DFT results

MACE-MPA-0 (machine-learned potential) predicts that orthorhombic SnZn3S2Se2 (Cmm2, orthorhombic) has a bulk modulus B of 40 GPa. r2SCAN predicts that monoclinic Ni4AuIn (C2/m, monoclinic) (P = 5 GPa) has a volume of 12.8 Å³/atom. r2SCAN predicts that Ba3Ti2O7 (Imm2) (-3% biaxial strain in the (010) plane) has an a of 3.881 Å, a unit cell dimension b of 21.80 Å, a c of 3.918 Å, a ρ of 6.209 g/cc, a ⟨dNN⟩ of 2.165 Å and a shortest Ba nearest-neighbour distance of 2.757 Å. MS-PBEl predicts that tetragonal Au9InSn2 (P4/mmm, tetragonal) has an electronic density of states near the Fermi level (within about 0.4 eV) of 0.345 states/eV per atom. r2SCAN+D4 predicts that monoclinic C14H8S2 (P21/c, monoclinic) (P = 4 GPa) has a me* of 1.47 m_e. HSE06 gives cubic CoAg7 (Fm-3m, cubic) (keeping the CoPd7 lattice) (remark: doubtful) a bulk modulus B of 204 GPa. r2SCAN predicts that orthorhombic PtCuF4 (Immm, orthorhombic) (+3% [100] uniaxial strain) has an electronic density of states near the Fermi level (within about 0.2 eV) of 0.267 states/eV per atom, an electron spin polarization in an energy window around EF of -79.12 %, a largest atomic spin magnetic moment of 0.595 Bohr magnetons, an energy difference ΔE with respect to the unstrained lattice of 1.618 meV per atom and a σ (uniaxial, tension positive) of 1.379 GPa. PBEsol+DMFT gives Fe9Co2Ni (P4/mmm) a max. long-lived d moment (PM state) of 2.181 Bohr magnetons and a largest instantaneous d-shell magnetic moment of 2.550 Bohr magnetons. PET-OMAD-S (machine-learned potential) gives tetragonal MgPt2Al (P4/mmm, tetragonal) (-0.5% [001] uniaxial strain) a volume of 14.8 Å³/atom. rMS-RPBEl gives monoclinic C2H12Ga2N2 (P21/c, monoclinic) (remark: doubtful) a direction-averaged hole mass mh (harmonic mean) of 2.585 m_e. rVV10 gives orthorhombic NiOBr (Pmmn, orthorhombic) (keeping the TiOBr lattice) a bulk modulus B of 23 GPa. LAK predicts that tetragonal Rb2GeBr2I2 (I4/mmm, tetragonal) (-1% (001) biaxial strain) has a me* of 0.20 m_e. TASK gives orthorhombic SrScAgTe3 (Cmcm, orthorhombic) a calculated smallest direct gap of 1.137 eV. HSE06 predicts that monoclinic Y5ScSb6 (C2/m, monoclinic) has a calculated bandgap of 0.00 eV. HSE06 predicts that scheelite SrWO4 (I41/a) (+3% uniaxial strain along [110], other dimensions held) has a calculated smallest direct gap of 6.056 eV, an energy difference ΔE with respect to the unstrained lattice of 4.316 meV per atom and a σ (uniaxial, tension positive) of 3.102 GPa. HSE06 gives rhombohedral ordered LaMo0.5W0.5N3 (R3, rhombohedral) a calculated bandgap of 2.02 eV.